crystal; space group; method; remark; formation energy [eV per atom]
Mg2CdZn5O8; Cm; r2SCAN; -; -1.90
HfSn3O8; Pmmm; PBEsol; -; -2.05
GeBiSbS4; Cm; optB88-vdW; -; -0.52
ZnSiPSb; R3m; PBEsol+D3(BJ); doubtful: it includes the strain energy of another functional's geometry; 0.20